* polar orthorhombic Hf<sub>0.5</sub>Zr<sub>0.5</sub>O<sub>2</sub> (Pca2₁) with N on 3.12% of anion sites, charge-compensated by vacancies on 1.56% of O sites, (001) film at -2% biaxial strain, one quasi-random Hf16Zr16O61N2 cell: r2SCAN+rVV10 average effective coordination number of Hf 6.7, mean bond length around Hf 2.118 angstrom, average effective coordination number of Zr 6.7, mean bond length around Zr 2.127 angstrom, average effective coordination number of O 3.4, mean bond length around O 2.121 angstrom
* Hf<sub>0.5</sub>Zr<sub>0.5</sub>O<sub>2</sub> in the antipolar orthorhombic Pbca structure with a non-compensated O vacancy content of 3.12% (per O site), clamped to the polar phase's (111) plane at +2% biaxial strain, in its own lowest orientation, one quasi-random Hf16Zr16O62 cell: r2SCAN+rVV10 average effective coordination number of Hf 6.8, mean bond length around Hf 2.148 angstrom, average effective coordination number of Zr 6.4, mean bond length around Zr 2.158 angstrom, average effective coordination number of O 3.4, mean bond length around O 2.152 angstrom